Calculated properties

Crystal  Case  Method  Remark  log10(r<sub>net</sub> / s⁻¹) per site at 150 °C, competing reactions neglected  log10(r<sub>net</sub> / s⁻¹) per site at 250 °C, competing reactions neglected  log10(r<sub>net</sub> / s⁻¹) per site at 350 °C, competing reactions neglected
amorphous SiO<sub>2</sub> surface bearing 4.1 OH groups per nm²  reaction [C4H12NSi]* + Ru(chd)(CO)3 → [C4H12NSi]Ru(chd)(CO)2* + CO (Ru(chd)(CO)3 = tricarbonyl(1,3-cyclohexadiene)ruthenium) at a full inhibitor layer of bis(dimethylamino)dimethylsilane (bound by SiMe2(NMe2)2 + H* → SiC4H12N* + C2H7N; 2.1 per nm²), less one molecule per cell,, cell footprint 1.45 nm², gas pressure set to 10 Pa  transition-state theory on optB88-vdW//r²SCAN+rVV10  not checked against measurements; an unconfirmed saddle; one patch of a glass that a learned potential made; the reference layer relaxed to a lower form; the slab has a lower form; with estimated vibrations  -13.6  -11.0  -9.2